{"compound": "trigonal CsHgScF6", "space_group": "No. 149", "method": "SCAN", "remark": "doubtful: it includes the strain energy of another functional's geometry", "formation energy per atom [eV/atom]": -3.08}
{"compound": "monoclinic C2H6Zn", "space_group": "No. 14", "method": "r²SCAN+D3(BJ)", "min. optical phonon freq. at Γ (imag. as negative) [cm^-1]": 50.35}
{"compound": "rhombohedral Ti2Si5C7", "space_group": "No. 160", "system": "biaxially strained by -2.25% in the (0001) plane", "method": "DFT (r2SCAN)", "unit cell dimension a [Å]": 3.071, "c-axis lattice parameter [Å]": 55.09, "mass per unit volume [g/cm³]": 3.546, "nearest-neighbor distance averaged over all atoms [Å]": 1.886, "shortest center-to-vertex distance in the Ti coordination polyhedron [Å]": 1.957, "longest Ti bond length in the first coordination shell [Å]": 2.084}
{"compound": "stannite-type CuMn2InSe4", "method": "r²SCANh", "calculated band gap Eg [eV]": 1.81}